{"formula": "BaIn₂Te₂S₂", "sg": "Cccm", "xc": "G0W0 with spin-orbit coupling", "calculated band gap [eV]": 2.94}